DFT results

Calculations on one He atom in amorphous Si₄₀O₄₀N₁₈C₁₀H₁₄ cell representing SiOCN with 11 at.% H (at one cell's bottleneck, in a ring of 8 Si, 1 C, 2 N and 5 O atoms, centred 2.13 Å from the nearest atom of the undisturbed glass, closest contact He to H 2.19 Å) with r2SCAN+rVV10 (remark: the glass is a bond-switching model) yield a hop length of 5.1 angstrom, a largest net atomic displacement in the glass network on barrier crossing of 0.0 angstrom, a diffusion barrier of that individual hop from its less stable site, with coarser settings of 0.08 eV and an energy barrier for that single jump from its lower-energy side at coarser settings of 0.08 eV.